DFT results

r²SCAN gives Ir7Zn4As6 (Im-3m) a density of 13.04 g/cm³, a cohesive energy of 4.45 eV/atom and a states at Fermi level of 0.444 per eV per atom.
HSE06 gives CuIn11O48W12 (#1) a density of 8.32 g/cm³ and an energy above competing phases of 86 meV/atom.
r²SCAN predicts that Ba2PdPt (#164) has a density of 7.79 g/cm³, an energy above competing phases of -8 meV/atom, a cohesive energy of 4.21 eV/atom and a states at Fermi level of 0.25 per eV per atom.
r²SCAN predicts that C7Pb3Zr8 (#187) has a density of 8.14 g/cm³, an energy above competing phases of 23 meV/atom, a cohesive energy of 6.79 eV/atom and a states at Fermi level of 0.29 per eV per atom.
r²SCAN gives HfNiP (#62) a density of 10.84 g/cm³, an energy above competing phases of 47 meV/atom, a cohesive energy of 5.91 eV/atom and a states at Fermi level of 0.44 per eV per atom.
r2SCAN+rVV10 predicts that GaLiMgTe3 (#122) has a density of 4.35 g/cm³, an energy above competing phases of 12 meV/atom and a cohesive energy of 3.14 eV/atom.
r2SCAN+rVV10 predicts that CsMnS3Tb (#63) has a density of 4.49 g/cm³ and an energy above competing phases of -4 meV/atom.
r²SCAN gives Fe2Sb (#166) a density of 8.10 g/cm³, a cohesive energy of 3.88 eV/atom and a states at Fermi level of 0.394 per eV per atom.
r2SCAN+rVV10 gives Ba4Sb2Te (#122) a density of 5.37 g/cm³, an energy above competing phases of -50 meV/atom and a cohesive energy of 4.01 eV/atom.
r²SCAN predicts that BNi2 (#70) has a density of 8.31 g/cm³, a cohesive energy of 5.43 eV/atom and a states at Fermi level of 0.621 per eV per atom. As measured, BNi2 (CuAl2 type, I4/mcm) has a density of 7.9 g/cm³.
GGA-PBEsol gives SrCa2BiN (P4/mmm) a density of 5.31 g/cm³ and an energy above competing phases of 18 meV/atom.
HSEsol predicts that Cd15GaPTe31Zn16 (#8) has a density of 5.80 g/cm³ and an energy above competing phases of 23 meV/atom.
r²SCAN predicts that Cs2Ge3Pt4Si (#38) has a density of 8.21 g/cm³, an energy above competing phases of 23 meV/atom, a cohesive energy of 4.57 eV/atom and a states at Fermi level of 0.24 per eV per atom.
r²SCAN gives GaNdO4Sr (#14) a density of 6.08 g/cm³ and an energy above competing phases of 3 meV/atom.
r²SCAN gives La5IrS4 (I4/m) a density of 6.43 g/cm³, an energy above competing phases of 16 meV/atom, a cohesive energy of 5.95 eV/atom and a states at Fermi level of 0.89 per eV per atom.
r²SCAN predicts that Ga2GeLi2O8Ti (#19) has a density of 4.82 g/cm³, an energy above competing phases of 38 meV/atom and a cohesive energy of 5.22 eV/atom.